DFT results

The (11-20) surface plane of rhombohedral CdSnTe2 in R-3m, No. 166 (8.9 Å thick layer) was studied in PBE, where its electron affinity equals 4.24 eV.

Within PBE, the (11-20) surface plane of rhombohedral BeSnAs2 in R3m, No. 160 (8.0 Å thick layer) is found to have an electron affinity of 4.51 eV.

Within WC, the (001) surface of rock-salt SrO in Fm-3m (15.6 Å film) is found to have an electron affinity of 1.07 eV. Experimentally, SrO (Fm-3m) has an electron affinity of 1 eV.

Within PBE, the (001) surface of InGaAlN3 in P21 (9.8 Å film) is found to have an electron affinity of 4.45 eV.

Within LDA, the (010) surface plane of α-V2O5 in Pmmn, No. 59 (5.8 Å thick layer) is found to have an electron affinity of 5.54 eV. In the lab, V2O5 (Pmmn) shows an electron affinity of 6.46 eV.

Within BLYP, the (11-20) surface of InAl2N3 in P3m1 (9.8 Å film) is found to have an electron affinity of 3.89 eV.

Within r2SCAN, the (11-20) surface of PbSbAsO6 in P312 (10.4 Å film) is found to have an electron affinity of 4.65 eV.

Within SCAN, a two-dimensional (2D) nanosheet of 4H-SnS2 (3 layers thick) is found to have an electron affinity of 5.37 eV. When SnS2 (P-3m1) is measured, the electron affinity is 4.16 eV (single crystal, 300 K, slight surface contamination, possible band bending, XPS and IPES).

Within PBE, the (110) surface plane of CsCl-type CsI in Pm-3m, No. 221 (9.9 Å thick layer) is found to have an electron affinity of 1.63 eV. In experiments on CsI (Pm-3m), the electron affinity is 0.1 eV.

Within HSE06@PBE, the (010) surface plane of orthorhombic Ta2O5 in Cmmm, No. 65 (12.9 Å thick layer) is found to have an electron affinity of 3.97 eV. Experimentally, Ta2O5 (phase not stated) has an electron affinity of 3.3 eV.

A two-dimensional (2D) nanosheet of Mo4Se5STe2 was studied in PBEsol (remark: doubtful), where its electron affinity equals 3.68 eV.

The (100) surface plane of rutile GeO2 (6.6 Å thick layer) was studied in PBE+D3, where its electron affinity equals 6.14 eV.